{"formula": "Ga6Te4SeS", "sg": "Cm", "case": "sheet, 2 layers", "xc": "HSE06+D3(BJ)", "calculated energy gap [eV]": 2.11}
{"formula": "orthorhombic TaPt₂", "sg": "Pnma", "xc": "SevenNet-0 (machine-learned potential)", "lowest q = 0 optical phonon frequency ν_opt (minus sign if imaginary) [cm-1]": 36.69}